Calculated properties

compound, symmetry, case, functional, remark, result
alpha-GaN, -, "Mn–Ca defect pair (Mn_Ga–Ca_Ga), spin magnetic moments of 3 and 4 μB in charge states 0 and -1, respectively", HISS, such values missed their lab check, emission FWHM at 0 K for electron capture in charge state 0 0.55 eV; emission linewidth at 0 K for hole capture by the -1 charge state 0.42 eV
diamond (C), -, "Ir substitutional, spin magnetic moments of 1 and 0 μB in charge states 0 and -1, respectively", r2SCAN, such values missed their lab check, emission FWHM at 0 K for electron capture in charge state 0 0.17 eV; emission linewidth at 0 K for hole capture by the -1 charge state 0.17 eV
wurtzite AlN, P63mc, "Ge on Al's site next to a vacancy of N, net spin 1 μB at charge +1 and 0 μB at charge 0", DD-r2SCAN, such values missed their lab check, emission FWHM at 0 K for electron capture in charge state +1 0.53 eV; emission linewidth at 0 K for hole capture by the 0 charge state 0.52 eV
c-Si, -, "Ga–Al defect pair (Ga_Si–Al_Si), spin magnetic moments of 0 and 1 μB in charge states 0 and -1, respectively", DD-r2SCAN, such values missed their lab check, emission FWHM at 0 K for electron capture in charge state 0 0.20 eV; emission linewidth at 0 K for hole capture by the -1 charge state 0.12 eV